Computed values

Task: estimate the r2SCAN result for YRh₂Ga intermetallic in P4/mmm.
Answer: n(Ga 4p) per atom summed over filled states 2.1 and centre of gravity of the occupied Ga 4p states with respect to the Fermi energy -3.19 eV